Simulation summary

HSE06 with spin-orbit coupling predicts that WSrON2 in P3_1 has a HSE06 spin splitting at the conduction band minimum of 191 meV, a linear-in-k spin-splitting parameter of the conduction band edge from HSE06 of 0.36 eV Å, a Rashba character of the spin texture around the conduction band minimum in HSE06 of 0.00 %, a fraction of the CBM spin texture along a single axis (HSE06) of 100 %, an overall uniaxial spin fraction at the conduction band minimum in HSE06 of 100 % and a HSE06 VBM valley splitting of 0.000 meV.
HSE06 with spin-orbit coupling predicts that Pd4Na8TeS7 in Cm has a HSE06 spin splitting at the conduction band minimum of 4 meV, a HSE06 VBM valley splitting of 0.000 meV and a HSE06+SOC band gap indirectness (E_dir − Eg) of 1.00 eV.